DFT results

We ran r2SCAN with spin–orbit coupling on p-type carriers in ordered In0.75Ga0.25P (P-43m) and found that its S (900 K, doping 1e+18 cm⁻³) is 694 μV K⁻¹, its S (900 K, doping 1e+19 cm⁻³) is 498 μV K⁻¹, its S (900 K, doping 1e+20 cm⁻³) is 303 μV K⁻¹ and its S (900 K, doping 1e+21 cm⁻³) is 128 μV K⁻¹.
When Ta5B6 (Cmmm) is calculated with DFT-r2SCAN, the pressure dependence ∂νi/∂P of the highest-frequency vibration is 4.0 cm-1/GPa, the −d ln ω_max/d ln V is 1.57, the minimum phonon Gruneisen parameter with a low-frequency cutoff of 50 cm-1 is 1.31 and the bulk modulus is 305 GPa.